Simulation summary

| compound | symmetry | functional | result |
|---|---|---|---|
| La2O2Se | P-3m1 | G0W0 with spin-orbit coupling | theoretical band gap 3.9 eV |
| OsCoSr2O6 | P-1 | r2SCAN+U | volume 12 Å³ per atom |
| BPO4 | C2221 | derived from r2SCAN and from AFQMC on cohesion (with the RPA's size correction) | cohesive energy by AFQMC per volume 0.577 eV/Å³ |
| inverse perovskite SrLiH3 | - | PBE | volume 11 Å³ per atom |